First-principles data

* AgScFr₂Cl₆ (Fm3̄m, no. 225): r2SCANh calculated electronic band gap 4.62 eV